Relaxed structures from a DFT study of Sb on Se's site in free-standing monolayer 1T-SnSe2

They can include metastable forms and reference structures, such as a clean host or a free molecule. Learned potentials proposed many of the starting structures, and made any amorphous part.

A slab (SbSe71Sn36, charge +1), relaxed in rev-vdW-DF2:
108
Lattice="23.0873 0 0 -11.5437 19.9942 0 0 0 19" pbc="T T F"
Se -0.124 4.587 7.578
Se 2.118 0.84 7.722
Se 19.013 4.562 7.693
Se 21.145 1.111 7.89
Se 15.309 4.447 7.948
Se 3.968 4.501 7.9
Se -1.939 7.811 7.909
Se 17.248 7.847 7.92
Se 13.445 1.1 8.037
Se 17.3 1.079 7.967
Se 7.701 4.43 8.014
Se 11.514 4.434 8.02
Se 1.957 7.799 7.993
Se 5.791 7.796 7.99
Se 9.62 7.793 8.001
Se 13.438 7.798 7.987
Se -3.852 11.122 8.027
Se 0.012 11.107 8.033
Se 3.847 11.12 8.038
Se 7.702 11.135 8.032
Se 11.539 11.135 8.038
Se 15.377 11.141 8.03
Se 3.847 17.744 8.045
Se 7.718 17.752 8.045
Se 5.797 1.088 8.092
Se 9.622 1.089 8.077
Se -5.751 14.432 8.079
Se -1.92 14.434 8.082
Se 1.924 14.434 8.072
Se 5.775 14.452 8.058
Se 9.644 14.481 8.084
Se 13.455 14.464 8.084
Se -7.666 17.694 8.069
Se -3.836 17.743 8.095
Se -0.003 17.759 8.079
Se 11.553 17.867 8.186
Sn 1.825 3.213 8.593
Sn 20.881 3.41 9.054
Sn 19.168 6.71 9.428
Sn 17.221 3.315 9.5
Sn -0.021 6.711 9.469
Sn 15.358 6.676 9.549
Sn 5.833 3.322 9.628
Sn 9.629 3.321 9.649
Sn 13.437 3.329 9.617
Sn 3.9 6.703 9.587
Sn 7.725 6.677 9.593
Sn 11.539 6.671 9.608
Sn -1.936 10.019 9.604
Sn 1.928 10.026 9.637
Sn 5.786 10.025 9.619
Sn 9.624 10.012 9.625
Sn 13.455 10.008 9.622
Sn 17.296 10.009 9.606
Sn -7.665 19.892 9.635
Sn 3.84 19.984 9.62
Sn 7.704 19.989 9.588
Sn -7.693 13.322 9.672
Sn -3.845 13.324 9.676
Sn 0.003 13.331 9.673
Sn 3.859 13.345 9.664
Sn 7.705 13.348 9.657
Sn 11.542 13.34 9.683
Sn -9.608 16.639 9.714
Sn -5.748 16.628 9.704
Sn -1.912 16.649 9.696
Sn 1.931 16.659 9.672
Sn 5.78 16.675 9.658
Sn 9.629 16.685 9.718
Sn -3.817 19.966 9.705
Sn 0.008 19.98 9.673
Sn 0.041 0.037 9.84
Se -1.81 5.29 10.911
Se 19.305 2.334 11.012
Se 17.351 5.542 11.078
Se 15.403 2.256 11.196
Se 5.772 5.55 11.181
Se 9.615 5.561 11.218
Se 13.483 5.56 11.194
Se -3.831 8.792 11.157
Se -0.03 8.83 11.175
Se 3.847 8.874 11.217
Se 7.687 8.875 11.211
Se 11.539 8.879 11.219
Se 15.395 8.859 11.191
Se 5.779 18.93 11.22
Se 7.696 2.249 11.281
Se 11.549 2.228 11.257
Se 1.912 5.777 11.327
Se -5.751 12.159 11.261
Se -1.924 12.181 11.259
Se 1.929 12.202 11.264
Se 5.766 12.205 11.254
Se 9.613 12.202 11.258
Se 13.464 12.192 11.261
Se -7.676 15.503 11.296
Se -3.83 15.528 11.302
Se 0.015 15.541 11.286
Se 3.86 15.558 11.27
Se 7.69 15.552 11.272
Se 11.55 15.55 11.312
Se -5.756 18.881 11.291
Se -1.892 18.875 11.3
Se 1.938 18.892 11.261
Se 9.483 18.888 11.323
Se 3.996 2.15 11.412
Sb 1.576 3.155 11.422
Se -9.425 18.789 11.353

A slab (SbSe71Sn36, net moment 1 μB), relaxed in rev-vdW-DF2:
108
Lattice="23.0873 0 0 -11.5437 19.9942 0 0 0 19" pbc="T T F"
Se -0.121 4.592 7.578
Se 2.108 0.838 7.721
Se 19.007 4.555 7.713
Se 21.144 1.084 7.897
Se 3.957 4.507 7.892
Se -1.944 7.817 7.914
Se 17.247 7.83 7.931
Se 17.299 1.08 7.986
Se 7.714 4.435 8.025
Se 11.507 4.436 8.035
Se 15.317 4.449 7.964
Se 1.958 7.783 7.989
Se 5.793 7.795 8.001
Se 9.62 7.78 8.013
Se 13.438 7.797 8.001
Se -3.842 11.127 8.035
Se 0.003 11.115 8.042
Se 3.857 11.126 8.049
Se 7.691 11.138 8.042
Se 11.545 11.139 8.047
Se 15.371 11.141 8.038
Se 5.796 1.074 8.094
Se 9.622 1.09 8.089
Se 13.445 1.09 8.053
Se -5.75 14.432 8.084
Se -1.917 14.423 8.089
Se 1.926 14.436 8.084
Se 5.774 14.443 8.068
Se 9.643 14.485 8.093
Se 13.455 14.455 8.087
Se -7.659 17.7 8.071
Se -3.84 17.749 8.101
Se 0.009 17.764 8.089
Se 3.839 17.751 8.058
Se 7.725 17.76 8.057
Se 11.546 17.878 8.196
Sn 1.824 3.214 8.586
Sn 20.893 3.404 9.069
Sn 19.176 6.705 9.446
Sn 17.226 3.316 9.518
Sn -0.027 6.716 9.472
Sn 5.83 3.324 9.637
Sn 13.438 3.329 9.634
Sn 3.896 6.7 9.589
Sn 7.721 6.674 9.606
Sn 11.538 6.67 9.622
Sn 15.359 6.676 9.563
Sn -1.934 10.019 9.614
Sn 1.928 10.018 9.648
Sn 5.783 10.022 9.632
Sn 9.623 10.011 9.635
Sn 13.455 10.007 9.631
Sn 17.299 10.006 9.616
Sn -7.667 19.896 9.638
Sn 3.841 19.984 9.637
Sn 7.708 19.992 9.603
Sn 9.627 3.321 9.663
Sn -7.692 13.322 9.676
Sn -3.845 13.323 9.684
Sn 0.006 13.328 9.684
Sn 3.858 13.341 9.675
Sn 7.706 13.348 9.666
Sn 11.542 13.342 9.687
Sn -9.608 16.643 9.718
Sn -5.747 16.629 9.706
Sn -1.911 16.648 9.703
Sn 1.932 16.658 9.684
Sn 5.781 16.675 9.669
Sn 9.631 16.69 9.728
Sn -3.821 19.967 9.712
Sn 0.007 19.979 9.686
Sn 0.042 0.052 9.852
Se -1.833 5.336 10.924
Se 19.304 2.33 11.031
Se 17.347 5.542 11.093
Se 15.414 2.25 11.215
Se 5.767 5.568 11.195
Se 9.614 5.561 11.232
Se 13.482 5.572 11.211
Se -3.823 8.791 11.169
Se -0.046 8.82 11.187
Se 3.862 8.861 11.229
Se 7.68 8.87 11.223
Se 11.548 8.878 11.231
Se 15.386 8.857 11.204
Se 5.782 18.937 11.235
Se 7.705 2.238 11.292
Se 11.539 2.222 11.273
Se 1.899 5.762 11.319
Se -5.752 12.174 11.269
Se -1.925 12.183 11.268
Se 1.93 12.212 11.277
Se 5.769 12.206 11.264
Se 9.615 12.214 11.267
Se 13.465 12.194 11.266
Se -7.671 15.501 11.298
Se -3.84 15.524 11.309
Se 0.022 15.535 11.297
Se 7.702 15.549 11.283
Se 11.547 15.547 11.318
Se 3.855 15.552 11.281
Se -5.756 18.878 11.295
Se -1.896 18.881 11.309
Se 1.937 18.889 11.275
Se 9.49 18.889 11.336
Se 3.972 2.133 11.422
Sb 1.556 3.135 11.409
Se -9.428 18.799 11.361

A slab (SbSe71Sn36, charge -1), relaxed in rev-vdW-DF2:
108
Lattice="23.0873 0 0 -11.5437 19.9942 0 0 0 19" pbc="T T F"
Se 0 11.106 7.745
Se -1.925 14.439 7.734
Se 1.925 14.44 7.734
Se -3.85 17.773 7.745
Se 0 17.774 7.734
Se 3.849 17.774 7.744
Se 1.971 1.084 7.752
Se 5.777 1.115 7.784
Se 9.619 1.111 7.753
Se 13.468 1.112 7.753
Se 17.31 1.115 7.783
Se 21.116 1.084 7.751
Se 3.817 4.426 7.843
Se 7.68 4.447 7.786
Se 11.543 4.445 7.767
Se 15.406 4.448 7.785
Se 19.269 4.426 7.842
Se -0.001 4.497 7.752
Se -1.931 7.778 7.784
Se 1.93 7.778 7.784
Se 5.768 7.76 7.786
Se 9.615 7.773 7.777
Se 13.472 7.773 7.777
Se 17.319 7.76 7.786
Se -3.848 11.107 7.754
Se 3.848 11.107 7.753
Se 7.697 11.107 7.767
Se 11.543 11.113 7.777
Se 15.39 11.107 7.768
Se -5.773 14.441 7.754
Se 5.773 14.441 7.753
Se 9.631 14.451 7.786
Se 13.456 14.451 7.787
Se -7.697 17.765 7.784
Se 7.697 17.765 7.783
Se 11.544 17.807 7.842
Sn 11.543 0 9.341
Sn -3.848 13.329 9.342
Sn 0 13.327 9.33
Sn 3.848 13.329 9.341
Sn -1.926 16.663 9.33
Sn 1.926 16.663 9.33
Sn 0 0.029 9.404
Sn 3.83 0.01 9.392
Sn 7.691 -0.001 9.359
Sn 15.396 -0.001 9.358
Sn 19.257 0.01 9.392
Sn -1.899 3.318 9.406
Sn 1.897 3.317 9.406
Sn 5.772 3.316 9.413
Sn 9.62 3.327 9.363
Sn 13.467 3.327 9.363
Sn 17.314 3.317 9.412
Sn 0 6.645 9.393
Sn -3.835 6.673 9.414
Sn 3.834 6.673 9.414
Sn 7.689 6.661 9.387
Sn 11.543 6.666 9.372
Sn 15.398 6.661 9.387
Sn -5.768 10 9.364
Sn -1.921 9.994 9.359
Sn 1.92 9.994 9.359
Sn 5.767 10 9.364
Sn 9.62 9.996 9.372
Sn 13.466 9.997 9.372
Sn -7.691 13.332 9.364
Sn 7.691 13.332 9.364
Sn 11.543 13.337 9.387
Sn -9.606 16.669 9.414
Sn -5.773 16.667 9.359
Sn 5.773 16.667 9.358
Sn 9.606 16.669 9.413
Se -1.923 12.231 10.94
Se 1.923 12.23 10.94
Se -3.837 15.546 10.94
Se 3.837 15.546 10.94
Se 0 15.551 10.926
Se -1.914 18.877 10.94
Se 1.915 18.877 10.94
Se 3.93 2.19 11.023
Se 7.734 2.223 10.975
Se 11.544 2.213 10.955
Se 15.353 2.223 10.974
Se 19.158 2.191 11.022
Se -1.938 5.64 11.023
Se 1.937 5.64 11.023
Se 5.779 5.558 10.997
Se 9.628 5.552 10.97
Se 13.459 5.552 10.969
Se 17.307 5.559 10.996
Se -3.869 8.919 10.976
Se 0 8.907 10.962
Se 3.868 8.919 10.975
Se 7.698 8.895 10.97
Se 11.543 8.886 10.972
Se 15.389 8.895 10.97
Se -5.765 12.223 10.956
Se 5.764 12.223 10.955
Se 9.613 12.212 10.97
Se 13.474 12.212 10.97
Se -7.678 15.517 10.976
Se 7.678 15.517 10.975
Se 11.543 15.542 10.996
Se -9.551 18.828 11.023
Se 9.552 18.828 11.022
Se -5.754 18.873 10.961
Se 5.754 18.874 10.96
Sb 0 2.219 11.266
